Calculations on the (010) surface plane of orthorhombic indium orthotantalate (InTaO₄) in Pnc2 (O termination above O) with r2SCAN yield a surface relaxation Δz of the outer O atoms (relative to the slab center, outward positive) of 0.08 angstrom. With r2SCAN+rVV10, we obtain for a monoclinic ZrCu₂Te₃(010) slab in C2/m (ZrCu2Te3 termination above ZrCu2Te3) a surface relaxation Δz of the outer Zr atoms (relative to the slab center, outward positive) of -0.55 angstrom. Calculations on the (101) surface of Sr2ZnMoO6 in I4/m (ending in half a plane of Zn over O) with r2SCAN yield a surface relaxation Δz of the outer Zn atoms (relative to the slab center, outward positive) of -0.59 angstrom. With r2SCAN, we obtain for a triclinic MgGe₂O₅(100) slab in P1̄ (O termination above Mg) a surface relaxation Δz of the outer O atoms (relative to the slab center, outward positive) of -0.22 angstrom.